Ag3Pb in Fm-3m, no. 225 was studied in DFT-PBE (remark: doubtful: the cell and its end members may not have kept one structure), where its energy of mixing from Pb and Ag in the Im-3m structure equals 49.61 meV/atom.